crystal; space group; theory; ab-plane hole mass [m0]; effective hole mass along the crystallographic c axis [m0]
Pb8Cd(BO3)6; R-3; DFT-r2SCAN; 6.0; 4.7